Computed values

According to r²SCAN+rVV10 with HSE06 band edges, a NdSe(100) [Fm-3m] contact to SnSe(010) [Cmcm] (remark: this method failed a lab check: a barrier's change between two metals on one substrate; 4f levels left out) has a Schottky barrier to the conduction band of -0.35 eV and a Schottky barrier to the valence band of 0.84 eV.
According to r²SCAN+rVV10, the Mg(OH)₂(0001) [P-3m1]/WSi₂(001) [I4/mmm] interface (remark: an idealized interface; this method failed its lab check) has a high-frequency (clamped-ion) inverse interface capacitance of 3.1 m²/F and a ΔEOT in the optical (ion-clamped) limit of 1.1 Å.
According to r²SCAN+rVV10 with HSE06 band edges, a Pd₂Si(11-21) [P-62m] contact to NdRhO₃(011) [Pnma] (remark: this method failed a lab check: a barrier's change between two metals on one substrate; 4f levels left out) has a Schottky barrier to the conduction band of 1.00 eV and a Schottky barrier to the valence band of 1.26 eV.
According to r²SCAN+rVV10, the Nb₃Au(100) [Pm-3n]/Zr₂Ni(101) [I4/mcm] interface has a work of separation per unit area of 4.03 J m⁻², a closest atomic contact across the interface of 2.44 Å and a contact potential difference Φ(film) − Φ(substrate) of 0.96 eV.